First-principles data

We ran MACE-MPA-0 (machine-learned potential) on orthorhombic lead indium niobate (Amm2) and found that its bulk modulus B is 81 GPa.
When monoclinic InO$_{7}$ScSi$_{2}$ (C2) is calculated with SevenNet-0 (machine-learned potential), the bulk modulus B is 150 GPa.
We ran MACE-MPA-0 (machine-learned potential) on orthorhombic BeCSnTe (I2$_{1}$2$_{1}$2$_{1}$) and found that its bulk modulus B is 62 GPa.
When orthorhombic Ag$_{2}$Cu$_{7}$NiPd$_{2}$ (Pmm2) is calculated with EAM (force field), the bulk modulus B is 124 GPa.